Simulation summary

| Compound | Case | Theory | Remark | NQCC C_Q for ¹⁷O [MHz] |
|---|---|---|---|---|
| amorphous InGaZnO4 of low density (5.24 g/cm³) | O atom (bonded to 1 In and 3 Zn; 2.69 Å from the defect) at an O vacancy (charge +2; the missing O was bonded to 1 Ga and 2 Zn; nearest metals Zn at 2.1 Å, Zn at 3.1 Å, Zn at 3.3 Å, Zn at 3.4 Å and In at 3.4 Å) | HSE06 on r²SCAN geometries | such values missed their lab check; a learned potential made the glass; includes a lasting rearrangement of the glass | 3.54 |